DFT results

At the r²SCAN level, tetragonal ordered BaPd<sub>2</sub>In<sub>0.5</sub>Ga<sub>1.5</sub> (P-4m2) shows a Bader partial charge averaged over Ba sites of 1.27 e, a Bader partial charge averaged over Pd sites of -0.83 e, a Bader partial charge averaged over In sites of 0.30 e and a Bader partial charge averaged over Ga sites of 0.16 e. According to r²SCAN, Ba4MgAu3 (Pmm2) has a 11 component of the elastic stiffness tensor in Voigt notation of 38.5 GPa, a 12 component of the elastic stiffness tensor in Voigt notation of 21.9 GPa, a 13 component of the elastic stiffness tensor in Voigt notation of 19.6 GPa, a 22 component of the elastic stiffness tensor in Voigt notation of 40.3 GPa, a 23 component of the elastic stiffness tensor in Voigt notation of 19.4 GPa and a 33 component of the elastic stiffness tensor in Voigt notation of 29.3 GPa. According to r²SCAN, orthorhombic Sr<sub>2</sub>ZnRhO<sub>5</sub> (Cmc2<sub>1</sub>) has an energy above the convex hull of 57 meV atom⁻¹, a cohesive energy of 4.78 eV atom⁻¹ and a ρ<sub>calc</sub> of 6.00 g/cm3. According to r2SCAN + spin-orbit coupling, orthorhombic Fr<sub>2</sub>ZnSe<sub>2</sub> (Ibam) has a SOC-corrected r2SCAN band gap of 2.30 eV. According to r2SCAN+U+rVV10, orthorhombic ZrVO<sub>2</sub>Cl<sub>2</sub> (Pmm2) has a formation energy from the elements of -2.55 eV atom⁻¹. At the HSE06 level, monoclinic Mg<sub>2</sub>CdSnCl<sub>8</sub> (P2/m) shows a calculated direct band gap of 4.28 eV, a calculated band gap with SOC of 3.74 eV and a calculated min. direct gap (incl. SOC) of 4.25 eV. According to r2SCAN+rVV10, monoclinic NaYAt<sub>4</sub> (P2/m) has a volume of 41.8 Å^3/atom. At the r²SCAN level, cubic Gd<sub>3</sub>ZrO (Pm-3m) shows a real part of the dielectric constant at a wavelength of 633 nm of -3.0 and an ε<sub>2</sub> at 633 nm of 18. At the HSE06 level, Cr2P3TeO12 (Cc) shows a magnitude of the largest Cr magnetic moment within atomic spheres of 2.40 μB and a magnitude of the largest Te magnetic moment within atomic spheres of 0.20 μB. According to r²SCAN, hexagonal TaVGe (P-62m) has a Bader partial charge averaged over Ta sites of 0.79 e, a Bader partial charge averaged over V sites of 0.71 e and a Bader partial charge averaged over Ge sites of -1.50 e. At the HSE06 level, Sr3Sc2O6 (I4/mmm) shows a calculated E<sub>g</sub> of 4.04 eV. At the r²SCAN level, orthorhombic Sc<sub>6</sub>Rh<sub>5</sub>Ir (Cmmm) shows a density of electronic states at ε<sub>F</sub> of 0.26 per eV per atom. According to r²SCAN, tetragonal Sc<sub>4</sub>PtIn<sub>3</sub> (P4/mmm) has a plasma energy of 3.75 eV, a Fermi velocity v<sub>F</sub> (rms) of 4.27 ×10⁵ m/s, a ρ<sub>0</sub> × λ of 16.8 ×10⁻¹⁶ Ω m², a lowest plasma frequency ω<sub>p</sub> of 2.48 eV, a maximum Drude plasma frequency of 4.25 eV and a best-axis ρλ of 13.7 ×10⁻¹⁶ Ω m². According to r2SCAN + spin-orbit coupling, tetragonal CuHg<sub>2</sub>BS<sub>4</sub> (I-4) has a SOC-corrected r2SCAN band gap of 0.43 eV. According to r²SCAN, rhombohedral Ag<sub>12</sub>GaAl<sub>6</sub> (R-3) has a silver 4d density of states at the Fermi energy per eV per silver atom of 0.054, a gallium 4s density of states at the Fermi energy per eV per gallium atom of 0.16, a gallium 4p density of states at the Fermi energy per eV per gallium atom of 0.58 and an aluminum 3p density of states at the Fermi energy per eV per aluminum atom of 0.33. According to r2SCAN + spin-orbit coupling, triclinic In<sub>3</sub>AsSe<sub>6</sub> (P-1) has a spin-orbit-induced spin splitting in the valence band of 0.00 meV, a valence-band spin-splitting coefficient α of 0.00 eV Å, a spin splitting of the conduction band of 0.00 meV and a spin-splitting parameter α of the conduction band of 0.00 eV Å. According to r2SCAN+rVV10, Rb3Tm2PuS6 (C2/m) has a Pu site magnetic moment without 4f moments of 4.72 μB. According to r2SCAN+U+rVV10, KTi2Br6 (C2/m) has a Ti magnetic moment of 1.26 μB. According to r2SCAN+U, Cu2NiF8 (P21/c) has an electron effective mass at 29° from [101] of 1.1 mₑ, an electron effective mass at 9° from [10−1] of 1.9 mₑ and a m<sub>e</sub>* along b of 39 mₑ. According to r²SCAN, La2Pd4As3Te (P-4m2) has a Bader partial charge averaged over La sites of 1.65 e, a Bader partial charge averaged over Pd sites of -0.46 e, a Bader partial charge averaged over As sites of -0.44 e and a Bader partial charge averaged over Te sites of -0.12 e. At the r2SCAN+rVV10 level, triclinic CsCrSe<sub>3</sub> (P-1) shows a Cs 5p electron count per atom (filled states) of 6.0, a Cs 5p-band center vs. VBM (occupied states) of -8.25 eV, a Cr 3d electron count per atom (filled states) of 4.8, a Cr 3d-band center vs. VBM (occupied states) of -2.28 eV, a Se 4p electron count per atom (filled states) of 4.5 and a Se 4p-band center vs. VBM (occupied states) of -2.39 eV. At the r²SCAN level, hexagonal ScZr<sub>2</sub> (P6/mmm) shows a real part of the dielectric constant at a wavelength of 633 nm of 5.7 and an ε<sub>2</sub> at 633 nm of 22. According to r²SCAN, La2AgAu3Sn4 (P-4m2) has a Bader partial charge averaged over La sites of 1.60 e, a Bader partial charge averaged over Ag sites of -0.41 e, a Bader partial charge averaged over Au sites of -1.14 e and a Bader partial charge averaged over Sn sites of 0.15 e. At the r2SCAN+rVV10 shifted to the HSE06 gap level, C5H5AgN2O4 (C2/c) shows a direct-transition absorption onset at α = 1 × 10⁴ cm⁻¹ of 4.42 eV, a calculated onset energy in excess of the band gap E<sub>g</sub> of 0.43 eV, a direct-transition absorption onset at α = 10 × 10⁴ cm⁻¹ of 4.96 eV, a 589 nm absorption coefficient due to k-conserving transitions of 0.00 per μm and a theoretical maximum power conversion efficiency of a 0.5 μm thick solar cell from direct absorption of 0.0 %.